First-principles data

| Compound | Method | Remark | Jump rate per path along the easiest diffusion direction at 25 °C [s⁻¹] | Jump rate per path along the easiest diffusion direction at 100 °C [s⁻¹] | Jump rate per path along the easiest diffusion direction at 250 °C [s⁻¹] | Jump rate per path along the easiest diffusion direction at 400 °C [s⁻¹] |
|---|---|---|---|---|---|---|
| Ir/Co(0001) (single adatom) | transition-state theory on r²SCAN+rVV10 with RPBE's prefactor | this method missed its lab check on barriers; only a scale, as the barrier is under 3 kT | 2.2e+11 | 3.3e+11 | 5.4e+11 | 7.1e+11 |
| single copper adatom on Ta(110) whose surface layer is a quarter Zr | transition-state theory on RPBE with r²SCAN+rVV10's prefactor | not checked against measurements; the added element's arrangement is assumed | 150 | 17000 | 3.8e+06 | 7.4e+07 |
| single Co atom adsorbed on clean GaN(10-10) | transition-state theory on r²SCAN+rVV10 | this method missed its lab check on barriers; a lower route may have been missed; functionals disagree on its spin | 89000 | 3e+06 | 1.6e+08 | 1.5e+09 |
| a single Mo adatom on Mo(110) with Ti in a quarter of its top layer | transition-state theory on RPBE with r²SCAN+rVV10's prefactor | not checked against measurements; the added element's arrangement is assumed | 5.1e-07 | 0.0029 | 55 | 13000 |